Computed values

Calculations on orthorhombic SrAu₂GeSe₄ [I222, #23] with r2SCAN+rVV10 yield an average QTAIM charge of Sr of 1.58 e, an average QTAIM charge of Au of -0.04 e, an average QTAIM charge of Ge of 0.99 e and an average QTAIM charge of Se of -0.62 e.

Calculations on cubic RhPtCuGa [F4̄3m, #216] with DFT (r2SCAN) yield an average QTAIM charge of Rh of -0.33 e, an average QTAIM charge of Pt of -0.77 e, an average QTAIM charge of Cu of 0.31 e and an average QTAIM charge of Ga of 0.80 e.

Calculations on orthorhombic ordered TlBr₀.₈Cl₀.₂ [Immm, #71] with r2SCAN+rVV10 yield an average QTAIM charge of Tl of 0.68 e, an average QTAIM charge of Br of -0.67 e and an average QTAIM charge of Cl of -0.73 e.

With DFT (r2SCAN), we obtain for tetragonal CaSiP₂ [P4₁2₁2, #92] an average QTAIM charge of Ca of 1.47 e, an average QTAIM charge of Si of 2.08 e and an average QTAIM charge of P of -1.78 e.

Calculations on anticotunnite sodium sulphide with DFT (r2SCAN) yield an average QTAIM charge of Na of 0.83 e and an average QTAIM charge of S of -1.66 e.

With DFT (r2SCAN), we obtain for Y3Ru2Ge7 [Cmmm] an average QTAIM charge of Y of 1.70 e, an average QTAIM charge of Ru of -0.95 e and an average QTAIM charge of Ge of -0.46 e.

Calculations on triclinic AgGeF₆ [P1̄, #2] with DFT (r2SCAN) yield an average QTAIM charge of Ag of 1.37 e, an average QTAIM charge of Ge of 2.80 e and an average QTAIM charge of F of -0.70 e.

Calculations on Ba2GeSi [Amm2] with DFT (r2SCAN) yield an average QTAIM charge of Ba of 1.13 e, an average QTAIM charge of Ge of -1.18 e and an average QTAIM charge of Si of -1.07 e.

With r2SCAN+rVV10, we obtain for C10H8O8Zn [C2/c] an average QTAIM charge of Zn of 1.39 e, an average QTAIM charge of H of 0.39 e, an average QTAIM charge of C of 0.53 e and an average QTAIM charge of O of -1.23 e.

With DFT (r2SCAN), we obtain for monoclinic Nb6C5 [C2/m] an average QTAIM charge of Nb of 1.56 e and an average QTAIM charge of C of -1.87 e.

Calculations on cubic Sr₃Pd₄Zn₄ [I4̄3m, #217] with DFT (r2SCAN) yield an average QTAIM charge of Sr of 1.36 e, an average QTAIM charge of Pd of -0.88 e and an average QTAIM charge of Zn of -0.14 e.

With r2SCAN+rVV10, we obtain for orthorhombic AgScSnSe₄ [Imma, #74] an average QTAIM charge of Ag of 0.37 e, an average QTAIM charge of Sc of 1.82 e, an average QTAIM charge of Sn of 1.38 e and an average QTAIM charge of Se of -0.89 e.

Calculations on Co3PtSe8 [C2/m] with r2SCAN+rVV10 yield an average QTAIM charge of Co of 0.54 e, an average QTAIM charge of Pt of 0.12 e and an average QTAIM charge of Se of -0.22 e.

Calculations on Ba3Sn2 [P43212] with DFT (r2SCAN) yield an average QTAIM charge of Ba of 1.11 e and an average QTAIM charge of Sn of -1.66 e.

With DFT (r2SCAN), we obtain for monoclinic SrGd₂F₈ [C2/m, #12] an average QTAIM charge of Sr of 1.77 e, an average QTAIM charge of Gd of 2.35 e and an average QTAIM charge of F of -0.81 e.

With r2SCAN+rVV10, we obtain for Y5SbTe5 [C2/m] an average QTAIM charge of Y of 1.75 e, an average QTAIM charge of Sb of -1.88 e and an average QTAIM charge of Te of -1.37 e.